Crystal	Symmetry	System	Method	Result
Hf2PtNiSn2	R3m	+1.5% biaxial strain in the (0001) plane	GW (G0W0 from PBE)	computed band gap 0.86 eV
CsLiMoO4	F-43m	-	GGA-PBEsol	formation energy -2.23 eV per atom